substitutional Sn on one Si site 2.5 Å below the Si-terminated (112) surface of tetragonal WSi2 by BEEF-vdW on rescaled rev-vdW-DF2 geometries (remark: the same calculation in rev-vdW-DF2 missed its lab check on pure metals) -> substitution energy E_sub (Sn from solid α-Sn, Si to solid Si) 2.51 eV, segregation energy ΔE_seg referenced to a like site 4.4 Å beneath the surface (negative values favour this site) 0.29 eV
substitutional S at the Ir site 3.5 Å below the Si-terminated IrSi(011) surface, indexed with b < a < c by rev-vdW-DF2 (remark: this method missed its lab check on pure metals; a whole plane shifted sideways, so it may depend on the slab's size) -> ΔE for host + H2S(g) → host with S replacing one Ir + H2(g) + Ir(s) 1.87 eV
Mo in place of one Si atom 4.9 Å below the Ni/Si-terminated NiSi(111) surface, axes b < a < c by r²SCAN+rVV10 on rescaled rev-vdW-DF2 geometries (remark: the same calculation in rev-vdW-DF2 missed its lab check on pure metals) -> Mo_Si defect formation energy with chemical potentials from solid Mo and solid Si 2.79 eV
C substituting for one Si atom at a depth of 5.0 Å in Si/Ti-terminated TiSi(210), axes b < c < a by RPBE on rescaled rev-vdW-DF2 geometries (remark: the same calculation in rev-vdW-DF2 missed its lab check on pure metals) -> reaction energy for C substitution on the Si site, consuming CH4(g) and producing 2 H2(g) and Si(s) 3.34 eV